| crystal | space group | system | method | remark | result |
|---|---|---|---|---|---|
| BiSb3Te6 | P1, No. 1 | Vac_Te^× defect (site 5 of 6), 30-atom host supercell | r2SCAN+D3(BJ) | - | mean outward relaxation of the nearest neighbours around the defect -0.195 Å; maximum change in position of a host atom 0.594 Å |
| TaYSi2 | Pmc21, No. 26 | - | PBEsol | - | formation energy from the elements -0.61 eV/atom |
| Janus PtSSe | P3m1 | sheet, 4 layers | r2SCAN | doubtful | E_vac − EF 5.83 eV |
| Al9Nb2Ta | Immm, No. 71 | - | vdW-DF-cx | - | electronic density of states near the Fermi level (within about 0.4 eV) 0.177 states/eV per atom |
| Ga4TeSe2S | R3m, No. 160 | - | PBEsol+D3(BJ) | - | computed widest band gap in the vicinity of the Fermi level 0.332 eV; computed energy separation between the highest filled and lowest empty states 0.332 eV |
| ordered GeSe0.5S0.5 | Pm, No. 6 | - | rev-vdW-DF2 | - | θD from the mean sound velocity 272.8 K |
| GeSi5 | Cmc21, No. 36 | Vac_Si^× defect (site 2 of 5), 36-site supercell, μ_Ge at the Ge-rich limit | MACE-MPA-0 (machine-learned potential) | - | formation energy 2.54 eV |
| SnSiO4 | Cmmm | (010) surface, 6.4 Å film | PBE0@PBE | - | EA 5.02 eV |
| Al2Zr5C3 | R-3m, No. 166 | Vac_Al^× defect, 30-atom host supercell | PBEsol | - | electronic density of states near the Fermi level (within about 0.4 eV) 0.427 states/eV per atom |
| ordered CdS0.6Se0.4 | R3m, No. 160 | Vac_Cd^× defect (site 2 of 5), 30-atom host supercell | PBEsol | - | mean outward relaxation of the nearest neighbours around the defect -0.103 Å; maximum change in position of a host atom 0.309 Å |
| CaAlAs | P3m1 | - | PBEsol | - | elastic stiffness c33 56.50 GPa; elastic stiffness c44 33.02 GPa; Poisson's ratio (Hill) 0.262; vL (polycrystal) 5.106 km s⁻¹; polycrystalline transverse sound velocity 2.900 km s⁻¹; θD from the mean sound velocity 333.1 K |
| AuBe5-type ZrNi5 | F-43m | neutral Ni-on-Zr antisite, 24-atom cell | PBE | - | net μ_spin per cell 1.72 μ_B; maximum spin magnetic moment on a single atom 0.281 μ_B |
| ordered In0.5Ga0.5S | P-6m2, No. 187 | P_S defect (next to 3 Ga), with 25% phosphorus | LDA+SOC | - | computed widest band gap in the vicinity of the Fermi level 0.312 eV; computed energy separation between the highest filled and lowest empty states 0.000 eV |
| SrSnS2 | P21/c | (010) surface, 5.8 Å film | HSE06@PBE | - | computed Eg 2.39 eV |
| CuLi5O2S | P4/mmm, No. 123 | Li_Cu^× defect, 36 atoms per supercell, pure elements as reference | AM05 | doubtful: it includes the strain energy of another functional's geometry | formation energy -1.71 eV |
| Ta2AsP | Pc | - | PET-OMat-S (machine-learned potential) | - | θD from the mean sound velocity 390.3 K |
| MoTaCN | P-6m2, No. 187 | - | revTPSS | - | electronic density of states near the Fermi level (within about 0.4 eV) 0.427 states/eV per atom |
| HgCd4MgSe3S3 | Cm, No. 8 | - | AM05 | - | formation energy from the elements -0.65 eV/atom |
| ThTe2I2 | C2/m, No. 12 | ultrathin sheet, 1L | r2SCAN+D3(BJ) | - | EA 3.96 eV |
| (11-20) Al2NP surface | R3m, No. 160 | 5.2 Å thick film | RPBE | - | EA 4.24 eV |
| MoW2Se3Te3 | - | sheet | PW91 | doubtful | EA 4.16 eV |
| (100) Ga3AsSb2 surface | I-4m2, No. 119 | 4.2 Å thick film | rSCAN | doubtful: it includes the strain energy of another functional's geometry | surface energy 0.47 J m-2 |
| boron antimonide | - | thin (110)-oriented layer, thickness ≈ 8 Å | PBEsol | - | EA 4.64 eV |
| WTeS | Cm | - | LDA | - | computed Eg 0.83 eV |